formula, symmetry, system, method, remark, theoretical Eg^dir [eV]
SnZrSr2S6, P-3m1, 4.5 GPa, PBEsol, doubtful: the gap is so narrow that the bands may be crossed or inverted, 0.108